Calculated properties

formula & case & functional & remark & result \\
\hline
the reaction Hf(NH3)I* → Hf(NH3)* + I* on Hf/N-terminated HfN(100) & - & r2SCAN+rVV10//rev-vdW-DF2 & this method puts whole depositions too far uphill & reaction energy (each species adsorbed separately) 0.50 eV \\
P2O5-SiO2 glass with an atomic ratio Si:P of 8:1 (model composition Si$_{32}$P$_4$O$_{74}$) & reaction P=O + H2 → P(H)-OH of one molecule with one P=O bond, at a 1.45 Å bond chosen as representative, where the P under attack has four O neighbors at 1.45, 1.55, 1.58 and 1.58 Å and the O of the double bond is bonded to 1 P & r2SCAN on r2SCAN+rVV10 geometries & the same calculation in r2SCAN+rVV10 missed its lab check on reaction energies; the glass is a bond-switching model & reaction energy (from the free gas and the empty glass, negative if favourable) 0.78 eV \\
the reaction cyclo[C(CH2CH3)(O)CHCHCHCH]* → (EtCp)* + O* on Ir(100) & - & optB88-vdW//rev-vdW-DF2 & not checked against measurements & reaction energy (each species adsorbed separately) -0.69 eV \\
PF_ads → F_ads + P_ads on Mo$_5$Si$_3$(110), Si-terminated & - & rev-vdW-DF2 & not checked against measurements & reaction energy (each species adsorbed separately) -1.10 eV \\